Calculated properties

Within PBEsol+U, Gd2ThFe9 in R3m is found to have a magnetic moment per atom of 2.5 Bohr magnetons per atom.
The (0 0 1) face of KMnS₂ in C2/c (7.3 Å film) was studied in DFT-PBE, where its magnetic moment per atom equals 0.7 Bohr magnetons per atom.
Within DFT-PBEsol, the (1 1 0) face of Heusler FeCo₂Ge (6.0 Å film) is found to have a magnetic moment per atom of 1.2 Bohr magnetons per atom.
The (1 1 0) face of FeCoB in Fmmm (7.1 Å film) was studied in DFT-PBEsol, where its magnetic moment per atom equals 1.0 Bohr magnetons per atom.
The (110) surface of MnNiZn2 in P4/mmm (7.4 Å film) was studied in DFT (LDA), where its magnetic moment per atom equals 0.6 Bohr magnetons per atom.
The (110) surface of MnCoCuAl in P4mm (8.3 Å film) was studied in DFT-PBE (remark: not the ground state), where its magnetic moment per atom equals 1.1 Bohr magnetons per atom.
The (11-20) surface of CoAl in R-3m (6.7 Å film) was studied in DFT-PBEsol, where its magnetic moment per atom equals 0.4 Bohr magnetons per atom.
Within DFT (LDA), ZrFe₆Si₃Ge₃ in P3m1 (remark: not the ground state) is found to have a magnetic moment per atom of 0.5 Bohr magnetons per atom.
Within DFT-PBE, a (100) surface slab of Fe₂Ni₃ (about 7 Å thick ({211} on the underlying cubic axes)) is found to have a magnetic moment per atom of 1.5 Bohr magnetons per atom.
The (112̄0) face of FeCo₆ in R3̄m (3.7 Å film) was studied in DFT-PBEsol, where its magnetic moment per atom equals 1.9 Bohr magnetons per atom.
Within DFT-PBE, the (1 1 0) face of FeCo₃ in Pmmm (8.0 Å film) is found to have a magnetic moment per atom of 1.9 Bohr magnetons per atom.
Within DFT-PBEsol, the (1 1 0) face of Fe₄Ni in I4/m (4.4 Å film) is found to have a magnetic moment per atom of 2.4 Bohr magnetons per atom.
The (1 1 1) face of bcc Fe in Im3̄m (9.0 Å film) was studied in DFT-PBE, where its magnetic moment per atom equals 2.5 Bohr magnetons per atom.
Within DFT-PBE, Ca₂VTaO₆ in P4/mmm is found to have a magnetic moment per atom of 0.2 Bohr magnetons per atom.
The (1 0 0) face of Pd₂Ni₅ in C2/m (8.3 Å film) was studied in DFT (LDA), where its magnetic moment per atom equals 0.6 Bohr magnetons per atom.
The (0001) face of CoTiO₃ in R3̄ (14.0 Å film) was studied in DFT-r2SCAN, where its magnetic moment per atom equals 0.6 Bohr magnetons per atom.
Within WC, a (100) surface slab of VO₂ (about 11 Å thick, with S for the outermost O) is found to have a magnetic moment per atom of 0.3 Bohr magnetons per atom.
Within DFT-r2SCAN, the (101̄0) face of PdNi₂ in P3̄m1 (11.4 Å film) is found to have a magnetic moment per atom of 0.6 Bohr magnetons per atom.
Within DFT (LDA), CoNi in R-3m is found to have a magnetic moment per atom of 1.1 Bohr magnetons per atom. Measurements on Co0.5Ni0.5 (alloy, Fm-3m) find a saturation moment per atom of 1.14 μB.
Co₃NiCu₂ in C2/m was studied in DFT-PBEsol, where its magnetic moment per atom equals 0.9 Bohr magnetons per atom.
A (110) surface slab of FeCo (about 8 Å thick, with Al for the outermost Co) was studied in DFT-PBEsol, where its magnetic moment per atom equals 1.6 Bohr magnetons per atom.
Within PBE+U, the (0 1 0) face of Na₂MnCl₄ in Pbam (18.1 Å film) is found to have a magnetic moment per atom of 0.7 Bohr magnetons per atom.
Within DFT-PBEsol, Fe3InC in Pm-3m is found to have a magnetic moment per atom of 0.6 Bohr magnetons per atom.
YCo₃NiB in P6/mmm was studied in TPSS (remark: doubtful), where its magnetic moment per atom equals 0.3 Bohr magnetons per atom. Measurements on it find a saturation moment per atom of 0.283 μB.
Within DFT (LDA), the (101̄0) face of NiAs-type CrTe (7.0 Å film) is found to have a magnetic moment per atom of 2.0 Bohr magnetons per atom.
A (001) surface slab of Pd (about 10 Å thick, with Co for the outermost Pd) was studied in DFT-PBE, where its magnetic moment per atom equals 1.0 Bohr magnetons per atom.
Bi₂RuFeO₆ in R3 was studied in SCAN, where its magnetic moment per atom equals 0.5 Bohr magnetons per atom.
A two-dimensional crystal of CrOCl in Pmmn (1 layer) was studied in DFT-HSE06, where its magnetic moment per atom equals 1.0 Bohr magnetons per atom.
La₂FeO₂S₂ in C2/m was studied in DFT-PBEsol, where its magnetic moment per atom equals 0.6 Bohr magnetons per atom.
Within DFT-PBEsol, the (100) surface of Mn2As in P4/nmm (5.3 Å film) is found to have a magnetic moment per atom of 1.9 Bohr magnetons per atom.
Within DFT-PBE, CdMn₃Te₄ in P3̄m1 (remark: not the ground state) is found to have a magnetic moment per atom of 1.6 Bohr magnetons per atom.
Within DFT-PBEsol, the (1 1 0) face of L10-ordered MnGa (15.3 Å film) is found to have a magnetic moment per atom of 1.4 Bohr magnetons per atom.